First-principles data

[r2SCAN] Ba2La2MgZr3O12 in P1, (001) surface: E_surf = 1.17 J m-2
[r2SCAN] Sr2Cu5Al5 in Cmmm, (101) surface: E_surf = 1.16 J m-2
[r2SCAN] Ba(BF4)F in Pmn21, (010) surface: E_surf = 0.26 J m-2
[r²SCAN+rVV10] strontianite (SrCO3) in Pnma, (100) surface: E_surf = 0.72 J m-2
[r2SCAN] AgBa2Ga7 in P-4m2, tetragonal, (113)-oriented surface: E_surf = 0.81 J m-2
[r²SCAN+rVV10] BaO5Y2Zn in Pnma, orthorhombic, (100)-oriented surface: E_surf = 1.41 J m-2
[r²SCAN+rVV10] NaZn2GaTe4 in I-42m, (101) surface: E_surf = 0.36 J m-2
[r2SCAN] N2TiZr2 in C2/m, monoclinic, (201)-oriented surface: E_surf = 1.96 J m-2
[r2SCAN] orthorhombic CaZrO3 in Pnma, (101) surface: E_surf = 1.35 J m-2
[r2SCAN] Zr6NiBi2 in P-62m, (10-10) surface, no spin: E_surf = 1.38 J m-2
[r²SCAN+rVV10] Mg3Te2Se in Cmc21, (110) surface: E_surf = 0.48 J m-2
[r2SCAN] CaPrSi3 in P21/m, monoclinic, (001)-oriented surface: E_surf = 0.90 J m-2
[r2SCAN] La2O2Te (lanthanum oxytelluride) in I4/mmm, tetragonal, (105)-oriented surface: E_surf = 0.76 J m-2
[r²SCAN+rVV10] ordered Mg0.5Hg0.5Te in R3m, rhombohedral, (01-15)-oriented surface (remark: may be polar): E_surf = 0.44 J m-2
[PBEsol] Nb5Ga3 in I4/mcm, (111) surface: E_surf = 2.38 J m-2
[r²SCAN+rVV10] Ag2SbSe3 in C2/m, monoclinic, (021)-oriented surface: E_surf = 0.18 J m-2